Computed values

When TiCu4ZnIn2 (P4/mmm) is calculated with r²SCAN, the formation enthalpy is -0.07 eV atom⁻¹.
We ran r²SCAN on NbVAs2 (Pnma) and found that its formation enthalpy is -0.64 eV atom⁻¹.
We ran r²SCAN on Cu4Au3Zn4 (Immm) and found that its formation enthalpy is -0.14 eV atom⁻¹.
We ran r²SCAN on CaYPuO6 (P-31c) and found that its formation enthalpy is -3.01 eV atom⁻¹.
When C26H28CoF2N4O10 (P-1) is calculated with r2SCAN+rVV10, the formation enthalpy is -0.44 eV atom⁻¹.
We ran r²SCAN on RaPtH3 (C2/c) and found that its formation enthalpy is -0.59 eV atom⁻¹.
When Na3Ca2YbBiSb2 (Amm2) is calculated with r2SCAN+rVV10, the formation enthalpy is -0.89 eV atom⁻¹.
When Sc2Mg3Cu2 (Cmmm) is calculated with r²SCAN, the formation enthalpy is -0.15 eV atom⁻¹.
We ran r²SCAN on Ti5Co4Pt (P4/mmm) and found that its formation enthalpy is -0.50 eV atom⁻¹.
We ran r2SCAN+rVV10 on Na2AgYBr6 (R3) and found that its formation enthalpy is -1.64 eV atom⁻¹.
We ran r²SCAN on NaTl3(SeO4)2 (P-3m1) and found that its formation enthalpy is -1.05 eV atom⁻¹.
We ran r²SCAN on SrSeO4 (Cmce) and found that its formation enthalpy is -1.83 eV atom⁻¹. When SrSeO4 (P21/c) is measured, the formation enthalpy is -1143 kJ/mol (298 K).
We ran r²SCAN on NH4GdP4O12 (C2/c) and found that its formation enthalpy is -2.15 eV atom⁻¹.
We ran r²SCAN on SrHfRh2 (P4/mmm) and found that its formation enthalpy is -0.64 eV atom⁻¹.
We ran r²SCAN on K2S2O6 (P321) and found that its formation enthalpy is -1.78 eV atom⁻¹. As measured, K2S2O6 (P321) has a formation enthalpy of -415.72 kcal/mol.
We ran r²SCAN on Cu2NiSnS4 (C2) and found that its formation enthalpy is -0.44 eV atom⁻¹.